First-principles data

Calculations on HI adsorbed on Ir(111)-(2×2)-O with 0.25 ML O in fcc hollows (associative (non-dissociative) adsorption at 0.98 nm⁻²) with RPBE (remark: at best metastable, as a reacted form is lower in r2SCAN+rVV10) yield a shortest bond from adsorbate I to surface Ir of 2.78 Å.